Simulation summary

Task: estimate the r²SCAN result for the manganese tantalum sulfide MnTa3S6 (P6_322).
Answer: density 7.16 g/cm³, decomposition energy ΔEd (compound minus competing phases) -31 meV per atom, crystal binding energy relative to isolated atoms 5.76 eV/atom and density of states at the Fermi energy 0.27 per eV per atom

Task: estimate the r²SCAN result for YOCl (Pmmn).
Answer: density 3.44 g/cm³ and crystal binding energy relative to isolated atoms 6.12 eV/atom